InGaZnO<sub>4</sub> in a low-density amorphous state at 4.75 g/cm³, O atom (bonded to 2 Ga and 1 Zn; 2.83 Å from the defect) at an O vacancy holding one H (charge +1; as H on metal; the missing O was bonded to 2 In and 1 Ga; nearest metals Ga at 1.7 Å, In at 2.0 Å, In at 2.4 Å, Ga at 3.3 Å and Zn at 3.8 Å) by LAK on r²SCAN geometries (remark: such values missed their lab check; a learned potential made the glass; the sign means little, as η is near 1) → ¹⁷O quadrupolar coupling constant C_Q -4.52 MHz